Task: estimate the HSE06 on r²SCAN geometries result for an O atom (bonded to 2 Ga and 1 Zn at 1.82 to 1.93 Å) in amorphous Ga-Zn oxide (Ga:Zn = 5:1) (defect-free, quenched sample 4) (remark: such values missed their lab check; a learned potential made the glass).
Answer: nuclear quadrupole coupling constant C_Q of ¹⁷O 5.89 MHz

Task: estimate the r²SCAN+rVV10 result for the reaction PH3(g) + Cl* → PH2* + HCl(g) (exchange with a surface group; the two bonds swap partners) at a surface Si atom on Cl/Si(111) (1.15 nm² cell).
Answer: ΔZPE_ads (pre-reaction state) 0.02 eV and ZPE contribution to ΔE$_{rxn}$ (separated products relative to separated reactants) -0.01 eV

Task: estimate the r²SCAN on r²SCAN+rVV10 geometries result for 2H-WS$_2$:F (P63/mmc, [F] = 7.7×10²⁰ cm⁻³, 2.08% of S sites) (bulk layered crystal, periodic array of neutral dopants, at the undoped r2SCAN+rVV10 lattice, site symmetry m, no spin-orbit coupling) (remark: not checked against measurements; another form is close in energy, and other methods may prefer it).
Answer: calculated mean height above the valence band edge of the majority-spin impurity band in the forbidden gap 0.30 eV, calculated energy of the in-gap impurity band bottom in the majority-spin channel with respect to the valence band edge 0.26 eV, calculated upper limit of the majority-spin band of impurity gap states above the valence-band maximum (VBM) 0.32 eV, electron occupancy of the in-gap impurity band in the majority-spin channel 100 %, F character of the majority-spin in-gap impurity band 6 % and contribution of the atoms neighboring F to the majority-spin in-gap impurity band 62 %

Q: What does PBEsol give for adsorbed atomic B on the (0001) surface of Ru [P63/mmc] (unreconstructed, with the A step (close-packed, with a square microfacet), on the vicinal (01-19) surface with terraces 10.5 Å wide on average, between A and B steps in turn, one B per 8.1 Å of step, with B at the step, bonded to 2 Ru of the step's foot and 2 Ru of the step's edge)?
A: The height relative to the unrelaxed step edge is -0.57 Å, the lateral distance from the unrelaxed step edge (positive towards the lower terrace) is 1.43 Å and the d$_{min}$(B-Ru) is 2.08 Å.

Task: estimate the HSE06 on r²SCAN geometries result for an In atom (bonded to 6 O; 3.59 Å from the defect) at interstitial H (charge -1; as a hydroxyl; nearest metals Ga at 2.5 Å, In at 2.7 Å, In at 2.8 Å, In at 3.2 Å and Ga at 3.2 Å) in amorphous In-Ga-Zn-O (In:Ga:Zn = 1:4:1) (remark: such values missed their lab check, which had only other elements; a learned potential made the glass; metals trap two of the electrons, and in HSE06 such forms are almost never as stable as charge +1).
Answer: quadrupole coupling constant C_Q of ¹¹⁵In -190 MHz

Q: What does PBEsol ΔSCF on r²SCAN+rVV10 geometries give for a surface Pt atom (bonded to H and 9 Pt; level with the adsorbate-free surface's top heavy atom; one of 6 alike) beside reacted B2H6 (split into B2H3 (on Pt) and 3 × H (on Pt)) on bare Pt(111) slab (coverage 0.94 per nm²) (remark: its lab check passed, but had no case like this; other products may be lower)?
A: The E$_B$(Pt 4f7/2) (E$_F$ = 0, calibrated to one experimental line) is 70.88 eV and the Pt 4f7/2 core-level shift with respect to the substrate line is -0.19 eV.

Q: What does r²SCAN molecular dynamics give for one impact of a neutral 50 eV Ne atom on uncovered ($\bar{1}$11) face of HfO$_2$ in the monoclinic phase (incident along the normal, aimed at a point 0.1 Å from the highest Hf atom, on a line that passes 1.69 Å from O at the top and 0.10 Å from Hf 0.9 Å below the top, slab at 0 K, depths below the host's highest atom, negative above it) (remark: the pseudopotentials make the closest collision's repulsion too high; the total energy wasn't well conserved; one trajectory, not a mean)?
A: The E$_{kin}$ of the slab at 491.1 fs is 5.70 eV.

Task: estimate the G0W0@ωB97X-D3(BJ)//ωB97X-D3(BJ) result for gaseous GaI3 (name: gallium triiodide) (remark: not checked against measurements).
Answer: negative of the energy of occupied level 8 relative to vacuum, counted from the highest, degenerate levels grouped 27.7 eV

Task: estimate the rev-vdW-DF2 result for NH2N adsorbed on Rh(100) (remark: this method missed its lab check).
Answer: ΔE$_{form}$ (ref. NH$_3$(g) and H$_2$(g)) 0.87 eV

Task: estimate the DD-PBE0 on HSE06 geometries result for Cd on Ga's site next to a vacancy of P in zinc-blende GaP [F-43m] (charge +1, spin 1/2, about Cs symmetry) (remark: this charge is never the stable one).
Answer: integrated spin density summed over all Cd sites 0.13 electrons, integrated spin density summed over all Ga sites 0.61 electrons and integrated spin density summed over all P sites 0.27 electrons

Q: What does r²SCAN give for Sc diffusing by the vacancy mechanism in Ag [#225] (on Ag's site, paired with a vacancy of Ag) (remark: this method missed its lab check on differences between solutes)?
A: The E$_a$ for diffusion, equilibrium c$_v$ is 1.42 eV and the diffusion activation energy at constant vacancy concentration is 0.58 eV.

Task: estimate the rev-vdW-DF2 result for SiH$_2$Cl$_2$ on Si-terminated PtSi(011) (cell axes b < a < c) pre-covered with 17.7 Pt/nm² (1.58 nm² cell) (remark: this method missed its lab check on clean surfaces; an adsorbed state may be short-lived; it may split as it lands).
Answer: surface binding energy of the adsorbate, E$_b$ (negative if bound) -0.64 eV

Task: estimate the PBEsol result for the band of the bend of SiH bonded to two Cl and Ge (the lower in wavenumber of 2 such; one mode per cell) at the reacting site after the step SiH2Cl2(g) → SiHCl2* + H* (at the two atoms of one dimer (bare Ge and bare Ge)) on bare Ge(001)-2×1 (2.6 nm² cell) (remark: the product may have lower forms).
Answer: wave number (harmonic) 696 1/cm

Task: estimate the LDA result for polar o-phase HfO$_2$ (Pca2_1) doped with Sr on 3.12% of cation sites, with 1.56% of the O sites vacant for charge compensation and a further 1.56% vacant uncompensated (stress-free, one quasi-random Hf31SrO62 cell, single domain, axis 1 the long one and 3 along the polarization as counted from fluorite) (remark: not checked against measurements).
Answer: e$_{33}$ -1.55 C m⁻², e$_{31}$ -1.03 C m⁻², e$_{32}$ -1.36 C m⁻², e$_{15}$ -0.11 C m⁻² and e$_{24}$ 0.68 C m⁻²

Q: What does LAK on r²SCAN geometries give for a Ga atom (bonded to 4 O; 3.96 Å from the defect) at an O vacancy (charge 0; the missing O was bonded to 1 In and 2 Ga; nearest metals In at 1.6 Å, Ga at 1.7 Å, Ga at 2.2 Å, Zn at 3.4 Å and Zn at 3.5 Å) in amorphous In-Ga-Zn-O (In:Ga:Zn = 2:1:1) (remark: such values missed their lab check; a learned potential made the glass)?
A: The ⁷¹Ga quadrupole coupling constant (C_Q) is -11.9 MHz.

Task: estimate the PBEsol on HSE06 geometries result for V$_\text{As}$–Si$_\text{As}$ in zinc-blende GaAs [#216] (charge +1, spin 1/2, about Cs symmetry, nucleus: Ga with 3 As at 2.40 Å, 4.34 Å from the atom with the most spin, mean of 2 alike) (remark: this charge is never the stable one).
Answer: integrated spin magnetization in the atom's Voronoi volume 0.094 electrons